Calculated properties

Within r2SCAN meta-GGA, indium on the silicon sublattice at the Si-core 90° Shockley partial dislocation in SiC (F-43m, No. 216) (Burgers vector 1/6⟨112⟩, line along ⟨110⟩, glide plane (111), core structure: glide set, with the double-period reconstruction, one defect per 12.3 Å of line) is found to have a distance from In to its nearest atom (in the bulk, charge -1) of 2.12 Å and a Löwdin charge of In (in the bulk, charge -1) of 0.66 e.